Computed values

According to harmonic transition-state theory on optB88-vdW//rev-vdW-DF2, the dissociation of adsorbed HI into adsorbed H and I on the Si-terminated NbSi2(10-12) surface precovered with 7.8 F per nm² (1.53 nm² cell) (remark: the same calculation in rev-vdW-DF2 missed its lab check on clean surfaces' barriers; the layer has a lower arrangement that the search missed; the barrier may be too high, as the path starts above the reactants' lowest state; the surface itself rearranges; counts from the reactant's rearranged layer; the top may be too high, as its layer is in a higher form than the reactant's; any barrier to entering the layer is left out) has a log10 of the reaction probability per collision from the gas (300 °C, if the layer doesn't block it) of -4.5.
According to PBE0-D3(BJ)//ωB97X-D3(BJ), the gas-phase ion-pair formation e⁻ + Ru(NMe2)3 → Ru(NMe2)2⁻ + NMe2⁺ (rearranged) + e⁻ (remark: not checked against measurements; a ground state's spin is unsure) has a thermochemical threshold energy at 0 K of 8.06 eV.
At the LAK on r²SCAN geometries level, a Zn atom (neighbours O at 1.99, 2.00 and 2.02 Å; H at 1.67 Å; nearest metal Zn at 3.02 Å; 1.67 Å from the defect) at interstitial H (charge -1; as H on metal; nearest metals Zn at 1.7 Å, In at 2.0 Å, Zn at 2.5 Å, In at 3.1 Å and In at 3.3 Å) in amorphous In-Zn mixed oxide with a molar In-to-Zn ratio of 2:1 (remark: such values missed their lab check; a learned potential made the glass; usually not the lowest form at this charge; includes a lasting rearrangement of the glass) shows a quadrupole coupling C_Q of ⁶⁷Zn of -15.9 MHz and a field-gradient asymmetry η of 0.82.
According to r²SCAN+rVV10, hydroxylated m-ZrO2(001) (7.5 bridging OH/nm²) after adsorption of 0.9 HCl/nm² (1.07 nm² cell) (remark: from a provisional projection) has a mean ICOHP of the intact back bonds to O before the modification (surface Zr bonded to 1 Cl of the added atoms) of -4.60 eV and a mean ICOHP of the intact back bonds to O after the modification (surface Zr bonded to 1 Cl of the added atoms) of -4.14 eV.
At the PBEsol ΔSCF on r²SCAN+rVV10 geometries level, a Cl atom (bonded to Si of the surface) of reacted SiCl4 (split into Cl3Si (on Ge) and Cl (on Si)) on bare Si0.5Ge0.5(100) in the p(2×2) buckled-dimer reconstruction (coverage 0.82 per nm²) (remark: not checked against measurements; one random arrangement of the alloy; other products may be lower) shows a core-level Cl 2p3/2 binding-energy shift (relative to Cl bonded to Si in gaseous SiCl4) of -2.88 eV.
At the r²SCAN level, a Ga monovacancy complexed with an Al atom occupying a Ga lattice site in wurtzite GaN (charge -3, C1 symmetry, local vibrational mode: the 2nd highest of 5 found about its light atoms, mostly of atoms other than the defect's Al) (remark: may lie within the host's longitudinal optical band) shows a harmonic wavenumber of 768 cm-1 and a harmonic wavenumber (¹⁵N in place of ¹⁴N at an N 1.79 Å from the defect's Al) of 752 cm-1.
At the optB88-vdW//rev-vdW-DF2 level, the reaction Si2H6* + Cl* → SiH3SiH2* + HCl* on Co/Si-terminated CoSi(100) precovered with 8.5 Cl per nm² (1.17 nm² cell) (remark: the same calculation in rev-vdW-DF2 missed its lab check on clean surfaces' barriers; the surface itself rearranges; it may split as it lands; the layer rearranges into a higher form than its reference, and a lower one may exist) shows an activation barrier from the separately adsorbed reactants of 2.01 eV.
At the rev-vdW-DF2//r²SCAN+rVV10 level, the etch step (*CH2)Si(CH3)3 + HF(g) + H2O(g) → *CH3 + H2O(g) + SiF(CH3)3(g) (HF breaking the last Si-C back bond, with H2O as the proton's relay) on low-cristobalite SiO2(101) carrying 4.9 single silanol (≡Si–OH) sites per nm² (1.63 nm² cell) (remark: not checked against measurements) shows a co-adsorption energy of both molecules before reaction (negative if bound) of -1.37 eV, a reaction energy (from the separated reactants to the separated products) of -1.26 eV, a reaction energy (from the separated reactants to the adsorbed products, before desorption) of -1.99 eV and a desorption energy of both gaseous products of 0.73 eV.
At the rev-vdW-DF2 level, CF2C(O)CHC(CF)O adsorbed on Al/Cu-terminated η2-CuAl(001) (axes b < c < a) shows a net Bader charge on the adsorbate of -3.40 e, a work function change on adsorption (one adsorbate per 1.48 nm²) of 0.59 eV and a highest harmonic wavenumber of the adsorbate of 3070 cm-1.
At the ωB97M-V/SMD//B3LYP-D4 level, the second intermediate in the aqueous cleavage of the Si-O bond of Si(CH2CH2CF3)(OH)2-OSiH3 (a cluster model of a low-k film or a silane's monolayer) by water (helped by H3PO4) (3 further explicit waters, etchant at 1 mol/L, associative path; at this point: adduct) shows a Si-O Wiberg bond order (bond to the leaving group) of 0.49, an intrinsic atomic orbital charge on the central Si of 1.76 e and an intrinsic atomic orbital charge on the leaving O of -0.99 e.
At the HSE06 on r²SCAN geometries level, an O atom (bonded to 1 In and 2 Ga; 3.49 Å from the defect) at an O vacancy (charge 0; the missing O was bonded to 3 Ga; nearest metals Ga at 1.5 Å, Ga at 1.6 Å, Ga at 2.6 Å, Ga at 3.5 Å and Zn at 3.5 Å) in amorphous In-Ga-Zn oxide (In:Ga:Zn = 1:4:1) (remark: such values missed their lab check; a learned potential made the glass) shows a quadrupole coupling C_Q of ¹⁷O of 5.60 MHz.
At the r²SCAN with HSE06 band edges level, Fe on Ga's site in Ga3AlP4 (P-43m) (an ordered alloy) (remark: this method missed its lab check on levels) shows a zero phonon line (electron capture at charge 0) of 1.23 eV, a relaxation energy (electron capture at charge 0) of 0.14 eV, a mean phonon energy (electron capture at charge 0) of 30 meV, a lower bound on the Huang Rhys factor (electron capture at charge 0) of 4.8, a classical barrier to nonradiative capture (electron capture at charge 0) of 2.08 eV and an emission width at 300 K (electron capture at charge 0) of 0.21 eV.
According to rev-vdW-DF2, Si-terminated TaSi2(10-12) with subsurface interstitial Cl (1.0 Cl atoms/nm², most stable site up to 2.15 Å deep) (remark: this method missed its lab check on pure metals; a host atom moved far off its site; metastable, as a structure with a displaced host atom lies over 1 eV lower; reference state: a host atom moved far off its site) has an energy relative to Cl on the surface of 6.66 eV.
According to rev-vdW-DF2, the loss of one O atom from adsorbed HCHO to the Mo(110) surface, leaving CH2* and O*, at a PF3 precoverage of 3.6 per nm² (1.12 nm² cell) (remark: not checked against measurements) has a reaction energy (each species adsorbed separately) of -1.56 eV.
According to r²SCAN, interstitial O2 in an amorphous In–Ga–Zn oxide with atomic ratio In:Ga:Zn = 2:1:3 (mean over sites beside voids) (remark: a learned potential made the glass; not checked against measurements, and a related check on crystals missed) has a transition level below conduction band (0/-2) of 0.39 eV and a transition level below conduction band (0/-1) of 0.38 eV.
At the HSE06 on r²SCAN geometries level, an O atom (bonded to 4 Ga; 3.58 Å from the defect) at an O vacancy (charge +2; the missing O was bonded to 3 Ga; nearest metals Ga at 1.7 Å, Ga at 2.0 Å, Ga at 2.8 Å, Ga at 3.3 Å and Ga at 3.3 Å) in amorphous Ga2O3 (remark: such values missed their lab check; a learned potential made the glass; includes a lasting rearrangement of the glass) shows a quadrupole coupling C_Q of ¹⁷O of 2.07 MHz.
According to r²SCAN on HSE06 geometries, an O monovacancy complexed with an Al atom occupying an Y lattice site in bixbyite O3Y2 (charge +1, spin 1/2, on the Y site with 6 O at a mean 2.28 Å, about C1 symmetry, nucleus: O with 4 Y at 2.20 to 2.36 Å, 6.09 Å from the atom with the most spin) has a quadrupole coupling eQVzz/h of ¹⁷O of -0.83 MHz and a net spin on the atom (in its Voronoi cell) of 0.011 electrons.
At the PBEsol on HSE06 geometries level, C on B's site next to N on B's site in h-BN (P63/mmc) (at the measured lattice, charge 0, spin 1/2, about C1 symmetry, nucleus: C with 3 N at 1.28 to 1.42 Å, part of the defect, 2.89 Å from the atom with the most spin) shows an isotropic ¹³C hyperfine coupling a of 5.31 MHz, an axial ¹³C hyperfine coupling b (A∥ = a + 2b) of 4.41 MHz and a net spin on the atom (in its Voronoi cell) of 0.040 electrons.
According to PBEsol + non-self-consistent spin-orbit coupling on rescaled r²SCAN geometries, a free-standing 5 nm thick (111) film of Au (Fm-3m) (21 atomic layers, 300 K, current along [10-1]) (remark: not checked against measurements) has a ballistic conductance per width of 57.8 G₀/nm, a ballistic conductance per cross-sectional area of 0.904 ×10¹⁵ S/m², a ratio to the bulk's ballistic conductance per area of 0.986 and a ratio to the bulk's conductivity (at the same constant relaxation time) of 0.938.
At the RPBE on r²SCAN geometries level, Ta-site Al in amorphous Ta50C25N25 (mean over sites) (remark: not checked against measurements; a learned potential made the glass; some hops end in hardly any well; only 1 site gave a value; sites were chosen for an easy hop of the host's atom) shows an activation energy of the vacancy hop relative to Ta's own (barrier difference less binding) of -1.76 eV.
At the optB86b-vdW level, the bilayer with ZrS2 below and PtSSe above, AbC CaB stacking, PtSSe layered Se-Pt-S from the bottom (sites lettered from the bottom, anions in capitals, strained to a common lattice) (remark: not checked against measurements) shows an electrostatic potential step (vacuum above minus below) of -532.3 mV.
According to RPBE//rev-vdW-DF2, SiH(ads) on Ir(100) (remark: the same calculation in rev-vdW-DF2 missed its lab check) has a formation energy (against SiH4(g) and H2(g)) of -2.58 eV.
According to rev-vdW-DF2, Nb in place of one Ti atom 4.5 Å below the Ti(0001) surface (remark: magnetic, but relaxed without spin) has a height of Nb above the clean surface's top atoms of -4.49 Å, a displacement of Nb from the lattice site of 0.04 Å, a distance from Nb to the nearest Ti of 2.89 Å, a Bader charge of Nb of -1.45 e and a largest displacement of a host atom of 0.06 Å.
At the ωB97M-V//ωB97X-D3(BJ) level, the reactant complex of the gas-phase ligand exchange Ta(C2H5)(CH3)3Cl + Zn(C2H5)2 → Ta(C2H5)2(CH3)3 + Zn(C2H5)Cl (singlet) (remark: not checked against measurements) shows an enthalpy at 298 K relative to the separated reactants of -22.8 kJ/mol.
At the DD-PBE0 on HSE06 geometries level, a W atom occupying a Si lattice site in 3C-CSi (F-43m, #216) (3C polytype, charge +1, spin 1/2, about D2d symmetry, nucleus: Si with 4 C at 1.88 to 1.89 Å, 6.18 Å from the atom with the most spin, mean of 8 alike) (remark: the isotropic part lacks core polarization) shows an isotropic ²⁹Si hyperfine coupling a of -2.24 MHz and an axial ²⁹Si hyperfine coupling b (A∥ = a + 2b) of -0.16 MHz.
At the LAK on r²SCAN geometries level, an O atom (bonded to 3 Zn at 1.88 to 1.90 Å) in amorphous Ga-Zn oxide (Ga:Zn = 1:5) (defect-free, quenched sample 5) (remark: such values missed their lab check; a learned potential made the glass) shows a quadrupole coupling C_Q of ¹⁷O of 3.47 MHz.
At the r²SCAN level, O bound to the N vacancy in MoN (Pnma, #62) (O next to 6 Mo and 3 N) shows a shortest O-Mo distance of 2.22 Å, a shortest O-N distance of 2.79 Å and a distance of O from the nearest ideal N site (a vacated one) of 0.07 Å.
According to B3LYP-D4/C-PCM with no outer waters, aqueous [WO2(C2H3O2)2(OH)(H2O)]⁻ (distorted octahedral, singlet, ligand bound by 2 carboxyl O; ligand, in any protonation state: acetate) has a O-H bond length of the most positive H of 0.971 Å, a zero-point energy of 381.2 kJ/mol and a coordination number of W of 6.
According to unimolecular rate theory on ωB97M-V//PBE0-D3(BJ), gaseous CF2C(OH)CHC(CF3)OH (10 Pa in 100 Pa of N2) (remark: this method missed its lab check on main-group rates; faster routes may be missing) has a log10 of the total one-step unimolecular decomposition rate in s⁻¹ (100 °C) of -12.7, a log10 of the total one-step unimolecular decomposition rate in s⁻¹ (200 °C) of -7.1, a log10 of the total one-step unimolecular decomposition rate in s⁻¹ (300 °C) of -3.5, a log10 of the total one-step unimolecular decomposition rate in s⁻¹ (400 °C) of -1.0 and a temperature at which the total one-step unimolecular decomposition rate reaches 0.01 s⁻¹ of 355 °C.
At the r²SCAN-D4/SMD//B3LYP-D4 level, Si-Si bond cleavage at SiH(OH)-SiH2 in the ring SiH(OH)(SiH2)5 by HF2⁻ in aqueous solution (a-Si cluster model) (3 further explicit waters, etchant at 1 mol/L, associative path) (remark: this method missed its lab check) shows a Gibbs energy of the reactant complex relative to the separated reactants (25 °C) of 14.7 kJ/mol, a Gibbs energy of the first transition state relative to the separated reactants (Si-F forms and 2 H transfers, 25 °C) of 39.4 kJ/mol, a Gibbs energy of the first intermediate relative to the separated reactants (adduct, 25 °C) of 38.2 kJ/mol, a Gibbs energy of the second transition state relative to the separated reactants (Si-Si breaks, 25 °C) of 52.0 kJ/mol, a Gibbs energy of the second intermediate relative to the separated reactants (with the bond broken and a new group on the center, 25 °C) of 43.3 kJ/mol and a Gibbs energy of the third transition state relative to the separated reactants (3 H transfers, 25 °C) of 35.8 kJ/mol.
According to HSE06, N on O's site next to Sc on Hf's site in HfO2 (Pca21) (charge +1, spin 1/2, on the O site with 3 Hf at a mean 2.10 Å, about C1 symmetry, nucleus: Hf with 7 O at 2.09 to 2.29 Å, 3.08 Å from the atom with the most spin) (remark: the electron may be partly the host's own; the isotropic part lacks core polarization) has an isotropic ¹⁷⁷Hf hyperfine coupling a of 26.1 MHz and an axial ¹⁷⁷Hf hyperfine coupling b (A∥ = a + 2b) of 2.42 MHz.
At the r²SCAN+rVV10 on rescaled rev-vdW-DF2 geometries level, atomic S on the Si-terminated hexagonal MoSi2(10-11) surface (1.4 S atoms/nm², most stable site) (remark: the same calculation in rev-vdW-DF2 missed its lab check on pure metals) shows an adsorption energy (S taken from gaseous H2S minus H2, negative if exothermic) of -1.60 eV.